monoclinic hafnia, Hf self-interstitial, most favourable atomic arrangement for each defect charge by HSE06 (remark: the supercell may bias an open shell's anisotropy; not checked against measurements) → dΔE_f/dε for (001) in-plane biaxial strain (positive in tension), q = +3, εF = 0 at the VBM -204 meV/%, formation energy strain slope, uniaxial tension ∥ [100], q = +3, EF − E_VBM = 0 -31 meV/%
rocksalt magnesium oxide, S-for-O substitution, most favourable atomic arrangement for each defect charge by HSE06 (remark: the supercell may bias an open shell's anisotropy; not checked against measurements) → minimum dE_f/dε over defect orientations for biaxial tensile strain in the (001) plane, q = +1, EF at the VBM -230 meV/%, max. slope of formation energy vs. (001) biaxial tensile strain across orientational variants of the defect, q = +1, EF = VBM -227 meV/%, rate of change of the formation energy with uniaxial-stress tensile strain along [110], q = +1, Fermi energy at the valence band edge, lowest value over orientations -158 meV/%, upper limit over orientations of the formation energy vs. tensile strain slope, uniaxial stress along [110], charge +1, Fermi energy at the valence band edge -59 meV/%
bixbyite indium(III) oxide, defect pair of a N-for-O substitution and H in an interstitial position, most favourable atomic arrangement for each defect charge by r2SCAN (remark: the pair may not be bound; the supercell may bias an open shell's anisotropy; not checked against measurements) → minimum dE_f/dε over defect orientations for biaxial tensile strain in the (001) plane, q = +3, EF at the VBM -213 meV/%, max. slope of formation energy vs. (001) biaxial tensile strain across orientational variants of the defect, q = +3, EF = VBM -69 meV/%, rate of change of the formation energy with uniaxial-stress tensile strain along [110], q = +3, Fermi energy at the valence band edge, lowest value over orientations -83 meV/%, upper limit over orientations of the formation energy vs. tensile strain slope, uniaxial stress along [110], charge +3, Fermi energy at the valence band edge -1 meV/%
sapphire (aluminum oxide), W in an interstitial position, most favourable atomic arrangement for each defect charge by HSE06 (remark: the supercell may bias an open shell's anisotropy; not checked against measurements) → dΔE_f/dε for (001) in-plane biaxial strain (positive in tension), q = +2, εF = 0 at the VBM -320 meV/%, formation energy strain slope, uniaxial tension ∥ [100], q = +2, EF − E_VBM = 0 -112 meV/%
hexagonal La2O3 (P-3m1), Cr on La's site, in its lowest form at each charge by r2SCAN (remark: the supercell may bias an open shell's anisotropy; not checked against measurements) → strain derivative of the formation energy in charge state 0 under tensile biaxial strain in the (001) plane 162 meV/%, strain derivative of the defect formation energy for uniaxial stress along [100] (tensile strain positive), charge state 0, minimum over defect orientations 17 meV/%, strain derivative of the defect formation energy for uniaxial stress along [100] (tensile strain positive), charge state 0, maximum over defect orientations 59 meV/%
α-quartz silica (#154), Pt-for-Si substitution, most favourable atomic arrangement for each defect charge by r2SCAN (remark: the supercell may bias an open shell's anisotropy; not checked against measurements) → strain derivative of the formation energy in charge state 0 under tensile biaxial strain in the (001) plane -74 meV/%, strain derivative of the defect formation energy for uniaxial stress along [100] (tensile strain positive), charge state 0, minimum over defect orientations -42 meV/%, strain derivative of the defect formation energy for uniaxial stress along [100] (tensile strain positive), charge state 0, maximum over defect orientations -11 meV/%
Si2N2O (Cmc21), Co on Si's site, in its lowest form at each charge by HSE06 (remark: the supercell may bias an open shell's anisotropy; not checked against measurements) → strain derivative of the formation energy in charge state 0 under tensile biaxial strain in the (001) plane -105 meV/%, strain derivative of the defect formation energy under uniaxial tension along [100], charge state 0 -51 meV/%
β-silicon nitride (#176), Cr-for-Si substitution, most favourable atomic arrangement for each defect charge by r2SCAN (remark: the supercell may bias an open shell's anisotropy; not checked against measurements) → dΔE_f/dε for (001) in-plane biaxial strain (positive in tension), q = -1, εF = 0 at the VBM -102 meV/%, rate of change of the formation energy with uniaxial-stress tensile strain along [100], q = -1, Fermi energy at the valence band edge, lowest value over orientations -54 meV/%, upper limit over orientations of the formation energy vs. tensile strain slope, uniaxial stress along [100], charge -1, Fermi energy at the valence band edge -10 meV/%